Compound, Method, Remark, Result
F on S's site in free-standing monolayer WS2 (2H) under 4% biaxial tension, dielectric-dependent range-separated hybrid r2SCAN, -, stable charge state at midgap Fermi level 0.00 e; most positive stable charge state 1 e; q_min (stable charge states) 0.00 e
Si_Sn point defect in unsupported puckered 2D SnSe, HSE06, -, stable charge state at midgap Fermi level 0.00 e; most positive stable charge state 2 e; q_min (stable charge states) 0.00 e
zirconium adatom on a free-standing trigonal-prismatic (2H) MoSe₂ monolayer, r2SCAN+rVV10, -, stable charge state at midgap Fermi level 1 e
Al_Sn point defect in unsupported puckered 2D SnS, rev-vdW-DF2, -, stable charge state at midgap Fermi level 1 e
extra Ni atom on the surface of free-standing pentagonal monolayer PdS₂, HSE06, -, stable charge state at midgap Fermi level 0.00 e; most positive stable charge state 0.00 e; q_min (stable charge states) -1 e
adjacent in-plane (N_Te)2 pair in free-standing monolayer 2H-MoTe₂, dielectric-dependent range-separated hybrid r2SCAN, a charge is only barely stable, stable charge state at midgap Fermi level 0.00 e; most positive stable charge state 1 e; q_min (stable charge states) -2 e
Nb on In's site in free-standing monolayer InSe, r2SCAN+rVV10, -, stable charge state at midgap Fermi level 0.00 e